{"formula": "K2MnI5Cl", "sg": "No. 107", "xc": "N12", "remark": "doubtful: the cell and its end members may not have kept one structure", "enthalpy of mixing ΔH_mix from the Fm-3m end members K2MnCl6 and K2MnI6 [meV per atom]": 5.216}
{"formula": "K2MnI2Cl4", "sg": "No. 139", "xc": "PET-OMat-S (machine-learned potential)", "remark": "doubtful: the cell and its end members may not have kept one structure", "enthalpy of mixing ΔH_mix from the Fm-3m end members K2MnCl6 and K2MnI6 [meV per atom]": 10.58}